{"compound": "wurtzite GaN", "space_group": "P63mc, no. 186", "system": "Fe atom occupying a Ga lattice site next to the N self-interstitial, charge +2, spin 2, about C1 symmetry, nucleus: N with 1 Fe at 1.93 Å and 3 Ga at 1.96 Å, 1.93 Å from the atom with the most spin", "method": "HSE06", "remark": "may be spin-contaminated", "¹⁴N Fermi contact hyperfine constant [MHz]": 5.14, "¹⁴N dipolar HFCC A_dip (A∥ = A_iso + 2A_dip) [MHz]": 1.15, "¹⁴N nuclear quadrupole coupling constant [MHz]": -0.72, "nuclear quadrupole coupling asymmetry η": 0.28, "atomic spin population (Voronoi partitioning) [electrons]": 0.182, "Ns↑ − Ns↓ in the atom's PAW sphere [electrons]": 0.008}